DFT results

Be2Al (Fd-3m), spin-orbit: if heavy
functional: isotropic Eliashberg theory in r2SCAN
superconducting temperature by isotropic Eliashberg theory in r2SCAN, with any correction for spin-orbit coupling: 6.8 K

Ca2BeSi3 (P6/mmm), spin-orbit: if heavy
functional: isotropic Eliashberg theory in r2SCAN
superconducting temperature by isotropic Eliashberg theory in r2SCAN, with any correction for spin-orbit coupling: 1.3 K

Ta5Sb4 (I4/m), spin-orbit: if heavy
functional: Eliashberg theory (on r2SCAN's linear response, with PBEsol's spin-orbit correction)
superconducting temperature by isotropic Eliashberg theory in r2SCAN, with any correction for spin-orbit coupling: 0.0 K
superconducting temperature by anisotropic Eliashberg theory in r2SCAN, with any correction for spin-orbit coupling: 0.0 K
electron-phonon coupling λ in r2SCAN, with any correction for spin-orbit coupling: 0.32
logarithmic mean energy of the phonons that couple in r2SCAN, with any correction for spin-orbit coupling: 12.6 meV
Sommerfeld coefficient γ in r2SCAN, with any correction for spin-orbit coupling: 11.20 mJ/(mol K²)
product of λ and the phonons' mean square energy: 73 meV²

delta′-LiAl3, spin-orbit: if heavy
functional: isotropic Eliashberg theory in r2SCAN
superconducting temperature by isotropic Eliashberg theory in r2SCAN, with any correction for spin-orbit coupling: 0.3 K

ScZrC2 (R-3m), spin-orbit: if heavy
functional: isotropic Eliashberg theory in r2SCAN
superconducting temperature by isotropic Eliashberg theory in r2SCAN, with any correction for spin-orbit coupling: 1.8 K

CrRu5B12 (P-62m), spin-orbit: if heavy
functional: isotropic Eliashberg theory in r2SCAN
superconducting temperature by isotropic Eliashberg theory in r2SCAN, with any correction for spin-orbit coupling: 0.0 K

NiCu7 (Fm-3m)
functional: isotropic Eliashberg theory in r2SCAN
superconducting temperature by isotropic Eliashberg theory in r2SCAN, with any correction for spin-orbit coupling: 0.0 K

ScZrTc4 (P63mc), spin-orbit: if heavy
functional: isotropic Eliashberg theory in r2SCAN
superconducting temperature by isotropic Eliashberg theory in r2SCAN, with any correction for spin-orbit coupling: 14.0 K